With PBEsol, we obtain for a (110)-oriented surface of wilkmanite (trinickel tetraselenide) (6.9 Å thick) a density of electronic states g(E) within roughly 0.2 eV on either side of the Fermi level of 0.541 states/eV per atom.

Calculations on IrNiSi2 [Pmc21, no. 26] with PET-OMat-S (machine-learned potential) yield a polycrystalline shear modulus in the Voigt-Reuss-Hill approximation of 82.32 GPa, a VRH Young's modulus of 215.2 GPa, a ν_VRH of 0.307, an isotropic aggregate V_P of 5.559 km s⁻¹, a transverse wave speed c_T in a polycrystalline solid of 2.932 km s⁻¹ and a Debye temperature Θ_D from the average sound velocity of 411.8 K.

Calculations on the (001) surface of In [Fm-3m] (16.8 Å film) with PBEsol yield a calculated energy band gap of 0.00 eV. Experimentally, bulk In (phase not stated) has a band gap of 0 eV (a metal, no gap).

With PBE, we obtain for a (110)-oriented surface of L21 Ni2MnIn (4.3 Å thick) a surface energy σ of 1.29 J/m2.

With vdW-DF-C09, we obtain for a (001)-oriented surface of rutile hafnium oxide (9.6 Å thick) a conduction band minimum below the vacuum level of 1.88 eV. Experimentally, HfO2 (phase not stated) has an electron affinity of 2.7 eV.

With MEAM (force field), we obtain for the (001) surface of MnFe6 [C2/m] (16.9 Å film) a surface energy σ of 2.30 J/m2.

Calculations on a (111)-oriented surface of Co (cobalt) [Fd-3m, no. 227] (9.4 Å thick) with PBEsol yield a net magnetization of 1.71 μB per atom.

With PBE, we obtain for TaIn3 [Fm-3m] a calculated energy band gap of 0.00 eV.

Calculations on Pb2ZrTiO6 (PZT 50/50) [P4mm, no. 99] with PBEsol yield an a-axis length of 3.989 angstrom and a c-axis lattice parameter of 8.436 angstrom.

Calculations on a neutral vacancy on the As sublattice (VAs) (site 2 of 5) in Ga3Al3As5Sb [P3m1, no. 156] (48-site supercell) with PW91 (remark: doubtful: the moment doesn't fit the electron count, so bands are partly filled on this k-mesh) yield a net spin magnetization integrated over the cell of 0.538 μ_B and a largest atomic spin magnetic moment of 0.025 μ_B.

With r2SCAN, we obtain for Nb on the Ti site (NbTi) in a sheet of Ti3SnS8 (1/9 substitution) (remark: doubtful) a net spin magnetization integrated over the cell of 0.500 μ_B and a largest atomic spin magnetic moment of 0.176 μ_B.

Calculations on TaTi2C3 [Immm, no. 71] with MACE-MPA-0 (machine-learned potential) yield a ΔH_mix relative to TaC (Fm-3m) and TiC (Fm-3m) of -63.22 meV per atom.

Calculations on a (110)-oriented surface of WMoGe2Si2 [P4mm, no. 99] (7.0 Å thick) with r2SCAN yield a density of electronic states g(E) within roughly 0.2 eV on either side of the Fermi level of 0.689 states/eV per atom.

With optB88-vdW, we obtain for a (110)-oriented surface of W (tungsten) [Im-3m, no. 229] (4.5 Å thick) a density of electronic states g(E) within roughly 0.2 eV on either side of the Fermi level of 1.020 states/eV per atom.

With PBEsol, we obtain for Ti on the In site (TiIn) in LiInO2 (lithium indium oxide) [I41/amd, no. 141] (dopant: Ti, 12.5%) an a-axis length of 4.282 angstrom, a c-axis lattice parameter of 9.543 angstrom, a mean dopant-site bond length (CN = 6) of 2.009 angstrom and a relative change in volume per atom of 0.320 %.

With HSE06, we obtain for a (100)-oriented surface of GaAl2As3 [I-4m2, no. 119] (8.0 Å thick) a conduction band minimum below the vacuum level of 3.93 eV.

Calculations on Te on the I site (TeI) (site 1 of 2) in beta-bismuth monoiodide (1/12 substitution) with PET-OMat-S (machine-learned potential) (remark: doubtful: it includes the strain energy of another functional's geometry) yield an energy of substitution of 0.65 eV.

With PBE+D3(BJ), we obtain for Sr3Zn6As2PSb3 [P31m] a density of electronic states g(E) within roughly 0.4 eV on either side of the Fermi level of 0.058 states/eV per atom.

With SevenNet-l3i5 (machine-learned potential), we obtain for HfZrSn2O8 [P-1, no. 2] a formation energy per atom of -2.50 eV per atom.

With r2SCAN, we obtain for Sc2O3 (scandium oxide) [Pbcn, no. 60] a conduction-band effective mass of 1.42 m_0.

With PBEsol, we obtain for Fe2Sc3InS8 [R-3m, no. 166] (remark: doubtful: it includes the strain energy of another functional's geometry) a formation energy per atom of -1.16 eV per atom.

With PBE, we obtain for a (010)-oriented surface of In3P2As [Imm2, no. 44] (19.2 Å thick) a conduction band minimum below the vacuum level of 4.44 eV.

With PBEsol, we obtain for a (11-20)-oriented surface of ordered Cd0.5Zn0.5O [P3m1, no. 156] (5.2 Å thick) an E_vac − E_VBM of 5.90 eV.

With GLLB-SC, we obtain for cubic cadmium sulfide [F-43m, no. 216] a calculated energy band gap of 2.36 eV. Experimentally, it has a band gap of 2.4 eV (sphalerite).